| Formula | Space group | System | Method | Remark | Smallest-magnitude principal value of the ¹H hyperfine tensor [MHz] | Intermediate-magnitude principal value of the ¹H hyperfine tensor [MHz] | ¹H principal hyperfine coupling constant (largest in magnitude) [MHz] |
|---|---|---|---|---|---|---|---|
| zinc-blende GaAs | F-43m | Mg on Ga's site next to interstitial H, charge -1, spin 1/2, about Cs symmetry, nucleus: H with 1 As at 1.71 Å and 1 Mg at 2.08 Å, part of the defect and with the most spin | HSE06 | this charge is never the stable one; not fully relaxed | 418 | 421 | 423 |
| zinc-blende InP | F-43m | N on P's site next to interstitial H, charge 0, spin 1/2, about C3v symmetry, nucleus: H with 1 N at 1.03 Å, part of the defect, 2.32 Å from the atom with the most spin | HSE06 | - | 13.1 | -45.0 | -45.0 |
| θ-alumina | - | nitrogen–hydrogen defect pair (N_O–H_i), charge +1, spin 1/2, on the O site with 3 Al at a mean 1.79 Å, about C1 symmetry, nucleus: H with 1 O at 1.07 Å, part of the defect, 3.15 Å from the atom with the most spin | HSE06 | this charge is never the stable one | -2.03 | -2.14 | 4.45 |